At the GGA-PBEsol level, P diffusion along the coherent interface of Rh(111) with Ru(0001) (1:1 lattice match, 0° rotation, strains of -0.6% and -0.6% in Ru) (remark: the same calculation in r2SCAN missed its lab check; an idealized interface) shows a relative energy of substitutional P, referenced to the most stable P state there of 0.00 eV, an E(P_Rh + V_Rh pair) − E(most stable P state there) of 1.67 eV and a P interstitial(cy) energy relative to the P ground-state configuration there of 1.37 eV.
At the r²SCAN level, P grain-boundary diffusion in fcc Rh along the Σ5 (210)[001] symmetric tilt boundary (remark: this method missed its lab check) shows a relative energy of substitutional P, referenced to the most stable P state there of 0.12 eV, an E(P_Rh + V_Rh pair) − E(most stable P state there) of 1.21 eV and a P interstitial(cy) energy relative to the P ground-state configuration there of 0.00 eV.
According to r²SCAN, P diffusion along the coincidence interface of Cu(111) with bcc Ta(110) (matched at 14:10 surface cells, rotated by 10.2°, Ta strained by 3.1% and -2.7%) (remark: this method missed its lab check; an idealized interface) has a relative energy of substitutional P, referenced to the most stable P state there of 0.00 eV, an E(P_Cu + V_Cu pair) − E(most stable P state there) of 0.17 eV and a P interstitial(cy) energy relative to the P ground-state configuration there of 0.12 eV.